At the r²SCAN+U level, NaMn₄O₈ in P4₂/m, #84 (element: Na) shows a mean binding energy of the Na of 3.19 eV, a mean voltage for removing all the Na of 3.19 V, a swelling with the Na, against the emptied crystal of 3.4 %, an energy above rivals with all the Na removed of 8 meV per atom and a largest strain on taking out all its Na of 1.7 %.